Calculated properties

Calculations on Cd6OS5 [P-4m2] with hybrid DFT (HSE06) yield an electron complexity factor (HSE06) of 0.9, a me* (HSE06, lightest direction) of 0.18 m₀, a me* (HSE06, heaviest direction) of 0.19 m₀, a smallest HSE06-calculated vertical energy difference between the electron band and the next band near the CB edge of 1.43 eV, an assured n-type complexity factor calculated with the HSE06 hybrid functional of 0.9 and an assured DOS mass md* for electrons from HSE06 of 0.17 m₀.